Computed values

monoclinic Sn5Co2 (C2/c, #15) was studied in r2SCAN meta-GGA, where its intrinsic resistivity at 300 K equals 48.5 uOhm cm.

Within r2SCAN meta-GGA, trigonal Ti5B4C3 (P-3m1, #164) is found to have an intrinsic resistivity at 300 K of 8.1 uOhm cm.